HISS gives BaCaTiSnO6 in F-43m (remark: doubtful: the cell and its end members may not have kept one structure) a ΔE_mix vs. Fm-3m Ba2TiSnO6 and Fm-3m Ca2TiSnO6 of 14.06 meV per atom.